Simulation summary

HSE06 predicts that a Ru-for-Fe substitution (RuFe) in MnFeSi2 (P4/mmm, #123) (1 in 8) has a density of states within about 0.4 eV of the Fermi level of 0.467 states/eV per atom. PBEsol predicts that HfSnS2Te2 (Cm) has a density of states within about 0.4 eV of the Fermi level of 0.323 states/eV per atom. HSE06 predicts that Al substituting for Si (next to 2 Nb, 9 Si and 3 W) in Nb2WSi6 (C222) (2.08% Al) has a density of states within about 0.4 eV of the Fermi level of 0.230 states/eV per atom. r2SCAN predicts that Ni6ZnCdO14 (R3, #146) has a computed band gap of 1.1 eV. OFR2 predicts that ScPd5Te (P4/mmm, #123) has a density of states within about 0.4 eV of the Fermi level of 0.373 states/eV per atom. PBEsol+DMFT predicts that Ni2AlP (P21/c) has a largest lasting moment of a d shell in the paramagnet of 0.016 μB, a largest instantaneous moment of a d shell of 0.990 μB and a mass enhancement of the quasiparticles of 1.144. optPBE-vdW predicts that a neutral La-on-Pd antisite defect (LaPd) in LaScPd2 (P4/mmm, #123) (32-atom cell, from the pure elements) (remark: doubtful: it includes the strain energy of another functional's geometry) has a formation energy of 2.8 eV. r²SCAN+SOC predicts that Nb2S (C2/m) has a density of states within about 0.4 eV of the Fermi level of 0.541 states/eV per atom.